Crystal & Method & Remark & Dissociation energy at 0 K [eV] \\
\hline
gas-phase dissociation BCl(NMe3)⁺ → B(NMe3) + Cl⁺ & ωB97M-V//ωB97X-D3(BJ) & not checked against measurements & 11.87 \\